First-principles data

| compound | space group | method | bulk elastic modulus [GPa] |
|---|---|---|---|
| RaMg2As2 | P-3m1 | r²SCAN | 47 |
| cubic Mg23Y6 | Fm-3m | r²SCAN | 44 |
| cubic Al3Zr3N | Fd-3m | r²SCAN | 144 |
| monoclinic Bi2Sb3As3O12 | Pc | r²SCAN | 20 |